## HfTa3O8 (Cmmm)
PBE results
remark: doubtful
density of states within about 0.4 eV of the Fermi energy: 0.804 states/eV per atom

## TiV2NbO8 (Pmmm), ε_[100] = -0.8%, uniaxial
PBE results
cell parameter a: 2.933 Å
unit-cell parameter b: 6.590 Å
c: 6.655 Å
calculated density: 4.786 g/cm³
mean distance to the closest neighbouring atom: 1.968 Å
shortest bond length from O to its first coordination sphere: 1.957 Å

## Hg4BeSeTe4 (R3m)
PET-OMAD-S (machine-learned potential) results
lowest zone-center optical phonon frequency (negative if imaginary): 13.67 1/cm

## CaHgPbSe3 (P-6)
HSE06 results
computed E_g: 0.72 eV

## Hf2NbN3 (P-3m1)
optB88-vdW results
remark: doubtful: it includes the strain energy of another functional's geometry
E_f: -1.72 eV atom⁻¹

## SiGe (R-3m), +2% isotropic strain within the (0001) plane
GFN1-xTB (tight binding) results
lowest zone-center optical phonon frequency (negative if imaginary): 70.16 1/cm

## Ta2Cr3NbC6 (Pmmm)
LAK results
computed E_g: 0.00 eV

## In2ScN3 (Cmc21)
PBE results
remark: doubtful
orientationally averaged effective hole mass (harmonic average): 3.464 m₀

## Sc4C3 (R-3m)
PET-MAD-S 1.6 (machine-learned potential) results
remark: without LO-TO splitting
highest phonon wavenumber at q = 0 (without LO–TO splitting): 613 1/cm

## NaMgPO3 (Cmcm)
r2SCAN results
mean atomic volume: 12.8 Å^3/atom

## AgAsO2 (P4mm), fixed AgSbO2 cell
PBE+D3(BJ) results
remark: doubtful
density of states within about 0.2 eV of the Fermi energy: 0.152 states/eV per atom

## RbFe4O5F (C2/m)
PBE+U results
maximum local spin moment: 4.150 Bohr magnetons